DFT results

crystal & symmetry & case & functional & remark & ²⁷Al isotropic hyperfine coupling constant [MHz] & ²⁷Al dipolar hyperfine coupling b (A$_∥$ = a$_{iso}$ + 2b) [MHz] \\
\hline
wurtzite AlN & P63mc & Hf on Al's site, charge -1, spin 1, about Cs symmetry, nucleus: Al with 4 N at 1.81 to 1.90 Å, 3.24 Å from the atom with the most spin, mean of 2 alike & r2SCAN on HSE06 geometries & the ground state is unsure; the isotropic part lacks core polarization & 39.5 & 1.61 \\
corundum (Al$_2$O$_3$) & - & Rh-for-Al substitution, charge -2, spin 1, about C3 symmetry, nucleus: Al with 6 O at 1.91 to 1.93 Å, 2.66 Å from the atom with the most spin & DD-PBE0 on HSE06 geometries & the isotropic part lacks core polarization & -2.67 & 0.79 \\